Task: estimate the PBEsol+SOC result for Mn2AlPd9 [P-3m1, No. 164] (remark: doubtful: it includes the strain energy of another functional's geometry).
Answer: ΔH_mix relative to MnPd3 (Pm-3m) and AlPd3 (Pm-3m) -2.332 meV atom⁻¹